{"formula": "zirconium palladium germanide ZrPd3Ge2", "sg": "Pmc21", "case": "point defect Na_Zr, sublattice concentration 1/4", "xc": "r2SCAN meta-GGA", "density of states N(E) averaged over approximately EF ± 0.4 eV [states/eV per atom]": 0.442}
{"formula": "Mg2NbRh4In", "sg": "P4/mmm", "case": "Ge substituting for In, 1 in 4", "xc": "r2SCAN+SOC", "density of states N(E) averaged over approximately EF ± 0.4 eV [states/eV per atom]": 0.360}